KLaTi2O6 (Amm2), -1% uniaxial strain along [001] / PBE / lattice constant a 7.888 Å / lattice constant b 5.584 Å / lattice constant c 5.549 Å / density 5.024 g/cm³ / mean distance to the nearest neighbour 2.074 Å / shortest distance from Ti to its first shell of neighbours 1.906 Å